amorphous HfO2 network, one Ne atom, at one cell's bottleneck, in a ring of 4 Hf and 4 O atoms, centred 1.37 Å from the nearest atom of the undisturbed glass, closest contact Ne to O 2.12 Å by r²SCAN+rVV10 (remark: not checked against measurements; a learned potential made the glass; bonds of the glass change) → permeation energy barrier ΔE_perm (top of the easiest pathway through the glass, with the free gas as zero) 3.68 eV, bottleneck energy of the easiest diffusion path through the glass, relative to the most stable site 3.01 eV, zero-point energy correction to the permeation barrier 0.05 eV
H diffusion into the stepped Mo(321) surface, 1.8 H atoms/nm², from its most stable site up to 2.15 Å deep to that 2.15 to 4.3 Å deep, no tunneling by BEEF-vdW + harmonic transition-state theory on rescaled rev-vdW-DF2 geometries and vibrations → decadic logarithm of the 200 °C rate coefficient in s⁻¹ 11.1, decadic logarithm of the 300 °C rate coefficient in s⁻¹ 11.5, decadic logarithm of the 400 °C rate coefficient in s⁻¹ 11.8
bare Ru(0001) surface, Hf atom (bonded to 4 N, and to Ru of the surface) of intact adsorbed Hf(NMe2)4, coverage 0.99 per nm² by RPBE ΔSCF on r²SCAN+rVV10 geometries (remark: its lab check passed, but had no case like this; its calibration, in a metal, may not carry over; less sure for a transition metal in a compound) → Hf 4f7/2 BE (vs. EF, one-point calibration to experiment) 14.98 eV
SiC in #186, Si-site Ga at the Si-core 90° partial (Shockley type, basal plane), 4H polytype, Burgers vector 1/3⟨1-100⟩, line along ⟨11-20⟩, glide plane (0001), core structure: glide set, with the double-period reconstruction, one defect per 12.3 Å of line by DFT-r2SCAN → shortest interatomic distance to Ga at the core in charge state -1 2.04 angstrom, Löwdin atomic charge of Ga at the dislocation core (defect charge state -1) 0.55 e, distance of the lowest-energy site from the dislocation core centre, charge state -1 2.0 angstrom, Voronoi excess volume, before segregation, of its most favourable core site at charge -1 8.1 %
reduced-density amorphous InGaZnO4 (ρ = 5.24 g cm⁻³), O atom (bonded to 1 Ga and 3 Zn; 3.57 Å from the defect) at an O vacancy (charge +2; the missing O was bonded to 2 In and 2 Zn; nearest metals Zn at 2.3 Å, In at 2.5 Å, Zn at 3.1 Å, Ga at 3.3 Å and In at 3.3 Å) by LAK on r²SCAN geometries (remark: such values missed their lab check; a learned potential made the glass) → ¹⁷O quadrupole coupling C_Q (eQV_zz/h) -3.22 MHz
dried amorphous SiO2, with strained, exposed Si and 1.4 free OH per nm², O atom (in C5HF6O2; bonded to C) of reacted hexafluoroacetylacetone (enol) (split into C5HF6O2 (on Si) and H (on O)), coverage 0.69 per nm² by PBEsol ΔSCF on r²SCAN+rVV10 geometries (remark: not checked against measurements; one small patch, and a learned potential made the glass; the surface is metastable, as it has a lower form; other products may be lower) → core-level O 1s binding-energy shift (relative to O bonded to C in gaseous Hhfac) -1.10 eV
ReCoB in #62, r2SCAN structure, axes b < a < c by PBEsol + Boltzmann transport with a constant mean free path (remark: the same calculation in r2SCAN missed its lab check; so anisotropic that a polycrystal's value can lie far from the mean) → effective carrier density derived from the magnitude of the averaged Hall coefficient at 295 K 2.94 ×10²² cm⁻³, 295 K Hall mobility per nm of MFP 1.59 cm²/(V s)
MeNH2 adsorbed on Si(111), with one H on each top Si atom, coverage 0.87 per nm², intact by r²SCAN+rVV10 (remark: not checked against measurements) → adsorption energy E_ads (negative = exothermic) -0.22 eV